rutile-type TiO2 with 1 substitutional Er on the Ti sublattice and 1 interstitial H per 16-formula-unit cell (lowest arrangement found, stress-free, space group P1, the ideal rutile cell's axes a ≤ b) was studied in r²SCAN+rVV10 (remark: not checked against measurements; the rutile cell can't hold a distortion that may lower it; undoped rutile TiO2 comes out much too soft; includes local shifts around the defects), where its mean Ti polar displacement along the a axis equals 0.021 Å, its average b-axis polar displacement of titanium atoms equals 0.014 Å and its average polar shift of Ti in the c direction equals 0.023 Å.
Within r²SCAN+rVV10, Ba-site-substituted BaTiO3 in the perovskite structure (4 Pb per 8 f.u.) (one quasi-random cell, stress-free, space group P42mc, pseudocubic axes a ≤ b ≤ c) (remark: not checked against measurements; includes local shifts around the defects) is found to have a mean Ti polar displacement along the a axis of 0.000 Å, an average b-axis polar displacement of titanium atoms of 0.000 Å and an average polar shift of Ti in the c direction of 0.250 Å.
Within PBEsol, (In, Nb) co-doped CaTiO3 perovskite (1 In and 1 Nb on Ti sites per 8 f.u.) (lowest arrangement found, stress-free, space group P1, pseudocubic axes a ≤ b ≤ c) (remark: not checked against measurements; includes local shifts around the defects) is found to have a mean Ti polar displacement along the a axis of 0.023 Å, an average b-axis polar displacement of titanium atoms of 0.052 Å and an average polar shift of Ti in the c direction of 0.075 Å.
a rutile-based superlattice of TiO2 and ZrO2 layered parallel to the (100) plane (7 and 1 cation planes in turn, stress-free, space group P2, the ideal rutile cell's axes) was studied in r²SCAN+rVV10 (remark: not checked against measurements; the rutile cell can't hold a distortion that may lower it; functionals disagree on whether it's polar; undoped rutile TiO2 comes out much too soft), where its mean Ti polar displacement along the a axis equals 0.000 Å, its average b-axis polar displacement of titanium atoms equals 0.000 Å and its average polar shift of Ti in the c direction equals 0.020 Å.